Simulation summary

Within r2SCAN+rVV10, a supported Ni_3 cluster on bare α-Al2O3(0001) (most stable isomer lying flat on the surface) (remark: the flat form isn't level) is found to have a minimum Ni–Ni distance within the cluster of 2.24 Å, a minimum distance to surface O atoms of 1.94 Å, a cluster net charge from Bader analysis of 0.09 e, a Hirshfeld net spin population N↑ − N↓ of the cluster of 2.4 μB and an adhesion energy relative to the free cluster frozen in its supported geometry (positive = bound) of 4.21 eV.